Calculated properties

| Crystal | Symmetry | System | Theory | Remark | Result |
|---|---|---|---|---|---|
| W→Al substitution (W in place of Al) at the Σ3 (111)[1-10] symmetric tilt GB in CsCl-structure IrAl | - | one segregated atom for every 0.62 nm² of boundary | RPBE | not checked against measurements | impurity segregation energy at the most favourable site with respect to a substitutional lattice site in bulk IrAl (negative = exothermic) -2.54 eV |
| restructured a-SiO2 with F after adsorption of 1.4 HF molecules per nm² | - | removal of one surface atom as H2O(g), 1.45 nm² surface cell | rev-vdW-DF2//r2SCAN+rVV10 | not checked against measurements; a rebuilt layer, which a real surface needn't reach; an upper bound; one patch of a glass that a learned potential made | E_rem, lowest value among the sites found, any ligands sourced from the surface 5.43 eV |
| orthorhombic ZrAl | No. 63 | Zr_Al antisite paired with an Al interstitial, energetically most favorable configuration among those sampled | PBEsol + dilute-defect thermodynamics with r2SCAN vibrations | not checked against measurements | log10 of the equilibrium defect concentration per lattice site at 400 °C in the stoichiometric crystal -23.5; log₁₀ of the thermal-equilibrium defect concentration per lattice site at 400 °C for an 0.2 at.% Al excess -26.3; log₁₀ of the thermal-equilibrium defect concentration per lattice site at 400 °C for an 0.2 at.% Zr excess -20.6 |
| AlHMe2 adsorbed on bare Rh(111) | - | undissociated, 1.01 molecules/nm² | r2SCAN+rVV10 | at best metastable, as a reacted form is lower in r2SCAN+rVV10 | deformation energy of the surface 0.35 eV; E(adsorbate in adsorbed geometry) − E(relaxed free adsorbate) 3.28 eV; interaction energy (E_int) of the distorted fragments, adsorbate and surface -6.17 eV; non-local dispersion part of the adsorption energy -0.51 eV |
| α-alumina | - | Cr on the Al site, charge 0, spin 3/2, about C3 symmetry, nucleus: Al with 6 O at 1.85 to 1.98 Å, 3.53 Å from the atom with the most spin, mean of 3 alike | PBEsol on HSE06 geometries | the isotropic part lacks core polarization | ²⁷Al isotropic hyperfine coupling constant 3.47 MHz; ²⁷Al dipolar hyperfine coupling b (A∥ = a_iso + 2b) 0.63 MHz |
| the reaction MoH2Cp2(g) → Mo(s) + 5 C2H2(g) + H2(g) | - | - | ωB97M(2) with measured sublimation enthalpies | the same calculation in ωB97M-V missed its lab check | heat of reaction at 298 K (ΔH) 9.62 eV |
| Br-terminated Ge(100)-(2×1) (one Br per dimer atom) | - | etch step (*Ge)GeBr3 → *GeBr + GeBr2(g) (GeBr2 leaving; once the site has reacted with 2 Br2), 1.28 nm² surface cell | RPBE//r2SCAN+rVV10 | r2SCAN+rVV10 missed its lab check on barriers; includes the strain of a crowded layer | reaction barrier 0.17 eV |
| Σ15 (5-12)[11-2] symmetric tilt grain boundary in bcc Fe | - | - | DFT-PBEsol | not checked against measurements; the boundary has opposed moments | work of separation (W_sep) 4.32 J m⁻² |
| non-crystalline In–Ga–Zn oxide with [In]:[Ga]:[Zn] = 2:1:1 | - | O atom (bonded to 4 In; to 3 In without the defect; 2.98 Å from the defect) at an O vacancy holding two H (charge +2; as one H on metal and a hydroxyl; the missing O was bonded to 3 In; nearest metals In at 1.9 Å, In at 2.1 Å, In at 2.3 Å, In at 3.1 Å and Ga at 3.3 Å) | HSE06 on r2SCAN geometries | such values missed their lab check; a learned potential made the glass | ¹⁷O NMR quadrupolar coupling parameter C_Q 3.71 MHz |
| H-precovered Si(001)-(2×1), reaction site excepted, with one Sn atom as the nearest non-bonded top-layer neighbour of like type | - | reaction SiHCl3(g) → SiHCl2* + Cl* (dissociative adsorption) at the two atoms of one dimer (bare Si and bare Si), 2.36 nm² surface cell | HSE06-D3(BJ)//r2SCAN+rVV10 | r2SCAN+rVV10 missed its lab check on barriers | activation barrier from the adsorbed state 0.12 eV; transition-state energy relative to the separated reactants -0.42 eV; activation energy of the reverse reaction 2.24 eV; energetic span of the reaction path (largest rise from any state to a later one) 0.12 eV |
| gas-phase reaction e + Re(OH) → Re⁺ + OH + 2e | - | - | ωB97M-V//ωB97X-D3(BJ) | not checked against measurements; unsure, as CCSD(T) disagrees; includes a large, rough spin-orbit shift | thermochemical threshold at 0 K 11.50 eV |
| otherwise H-passivated 4H-SiC(000-1) | - | reaction SiHCl3(g) → SiHCl2* + Cl* (dissociative adsorption) at two neighbouring top atoms (bare C and bare C), 0.98 nm² surface cell | rev-vdW-DF2//r2SCAN+rVV10 | r2SCAN+rVV10 missed its lab check on barriers; a spin crossing wasn't calculated; its electronic state is in doubt | activation barrier from the adsorbed state 0.38 eV; transition-state energy relative to the separated reactants 0.00 eV; activation energy of the reverse reaction 2.92 eV; energetic span of the reaction path (largest rise from any state to a later one) 0.38 eV |
| ZrO2(-111) (monoclinic, hydroxylated, bridging OH at 4.5 nm⁻²) | - | Zr atom (in C2H7NOZr; bonded to O and N, and to 3 O of the surface) of the adsorbed product of the step (O)2Zr(NMe2)2* + H2O → (O)2Zr(NMe2)(OH)* + HNMe2 (earlier: Zr(NMe2)4 binds at O-H and loses NMe2 as HNMe2, then the grafted group loses NMe2 as HNMe2 to another O-H), adsorbed at a surface density of 0.75 × 10¹⁴ per cm² | PBEsol ΔSCF on r2SCAN+rVV10 geometries | not checked against measurements; the product may have lower forms; less sure for a transition metal in a compound | core-level Zr 3d5/2 binding-energy shift (relative to Zr bonded to 4 N in gaseous Zr(NMe2)4) 0.54 eV |
| orthorhombic Y3Ge4 | No. 63 | relaxed using the r2SCAN functional, a the shortest axis and c the longest | LAK + Boltzmann transport with a constant mean free path | the same calculation in r2SCAN missed its lab check | apparent Hall density at T = 295 K based on the magnitude of the average RH 0.918 ×10²² cm⁻³; μH/λ at 295 K (mean free path λ in nm) 2.36 cm² V⁻¹ s⁻¹ |
| Al/Ta co-substituted Pca2₁ HfO2 (Al on 6.25% of cation sites, Ta on 6.25% of cation sites) | - | 0 GPa, Hf28Al2Ta2O64 quasirandom supercell, single configuration, single domain, 1-axis on the long axis, 3-axis on the polarization vector as defined from cubic fluorite | DFT-HSE06 | not checked against measurements | piezoelectric modulus d33 -2.2 pm/V; piezoelectric modulus d31 -9.5 pm/V; piezoelectric modulus d32 -1.0 pm/V; piezoelectric modulus d15 -8.4 pm/V; piezoelectric modulus d24 6.1 pm/V; d33,f piezo coefficient of a clamped thin film (c-axis direction) -4.15 pm/V |
| a shorted capacitor of tetragonal (P4mm) KNbO3 (001) between Co-ended CoAl(001) electrodes | - | 17 cation planes thick, ending in KO, CsCl-type CoAl strained to fit the film, abrupt single-domain model | spin-polarized r2SCAN+rVV10 on geometries relaxed without spin | the same calculation in HSE06 missed its lab check; sensitive to spin; carriers spilled into the film in r2SCAN+rVV10, so barriers and fields reflect a pinned band edge, not the interface | electron Schottky barrier height with polarization pointing away from the interface 0.02 eV; electron barrier Φe at the interface with positive bound polarization charge -0.15 eV; hole barrier height for polarization directed away from the interface 1.95 eV; φBp at the interface where P points from the film into the electrode 2.13 eV |
| 5-cation-layer free-standing R3 HfO2(111) slab | - | indexed on a 5.1 × 5.1 × 5.1 Å cell, in-plane lattice relaxed, with areas as cut, bare, faces named by its polarization as cut | r2SCAN+rVV10 | not checked against measurements; the film left that phase as it relaxed, and what it became depends on the search | cation interlayer distance d_1,2, counted from the positive polar face 2.980 Å; cation interlayer distance d_2,3, counted from the positive polar face 2.992 Å; cation interlayer distance d_3,4, counted from the positive polar face 2.993 Å; cation interlayer distance d_4,5, counted from the positive polar face 2.980 Å |
| a 4-atom W cluster on monolayer WSe2 | - | lowest form found, unreacted with the surface | DFT-PBEsol | the same calculation in r2SCAN+rVV10 missed its lab check; rests on an intact structure that is metastable against reacting with the surface | Eb/n relative to isolated adatoms (positive = attractive) 3.62 eV; adatom detachment energy (one atom, final state an isolated adatom) 5.73 eV; reaction energy for dissociation into adsorbed fragments of 2 and 2 atoms 6.50 eV |
| 5-layer stack of GaSe in AbbA CaaC AbbA CaaC AbbA stacking | - | stacking sequence read from the bottom up, capital letters denote anions | r2SCAN+rVV10 | not checked against measurements | valence band edge Ev relative to the upper vacuum level (at fractional position 0.04 along the line from Γ to K) -5.443 eV; layer-projected weight of the valence band maximum (VBM) on layer 1 from the bottom 9 %; layer-projected weight of the valence band maximum (VBM) on layer 2 from the bottom 25 %; layer-projected weight of the valence band maximum (VBM) on layer 3 from the bottom 33 %; layer-projected weight of the valence band maximum (VBM) on layer 4 from the bottom 25 %; layer-projected weight of the valence band maximum (VBM) on layer 5 from the bottom 9 % |
| phosphorus-doped germanium (Fd-3m) with a substitutional dopant concentration of 3.4×10²⁰ cm⁻³ (0.781 at.%) | - | periodically repeated neutral dopants, lattice constants fixed at the undoped r2SCAN values, no SOC, L-point conduction band edge | LAK on r2SCAN geometries | not checked against measurements | CBM-referenced Gamma-valley energy of the dopant-free host 0.032 eV; doping-induced shift of the Γ valley relative to the conduction band edge -0.026 eV; Δ-valley energy at 0.81 Γ–X relative to the CBM (undoped) 0.300 eV; change in E_valley − Ec on doping for the conduction valley at k = 0.81 ΓX 0.006 eV |
| one Ni atom on free-standing pristine monolayer 1H-MoS2, at 6% biaxial tension | - | adsorbed state, 81-atom supercell of the sheet | HSE06+rVV10 on r2SCAN+rVV10 geometries | - | absolute HOMO level on the vacuum scale, atom side -6.06 eV; lowest unoccupied eigenvalue aligned to the electrostatic vacuum potential on the atom's side -5.17 eV |
| Ru | P63/mmc | free-standing 0.7 nm thick (10-10) film, 6 atomic layers, both faces Ru-terminated and cut 0.78 Å above the next layer, with 8.7 O atoms/nm² adsorbed in an ordered layer on the top face | PBEsol on rescaled r2SCAN geometries | this method missed its lab check on elements' work functions | electron work function W, mean of the top and bottom sides 5.31 eV |
| gaseous W(CO)4(SMe2) | - | name: tetracarbonyl(dimethyl sulfide)tungsten | ωB97X-D3(BJ) | - | maximum bond angle θ(C-W-S) 166 degrees |
| the gas-phase reaction ZrBr(NMe2)3 → Zr(NMe2)3 + Br | - | - | CCSD(T)//PBE0-D3(BJ) | not checked against measurements | bond dissociation enthalpy at 298 K 465.0 kJ/mol |